[optB88-vdW] Sc3InN4 (I4/mmm), at 3 GPa: theoretical minimum vertical band gap = 0.734 eV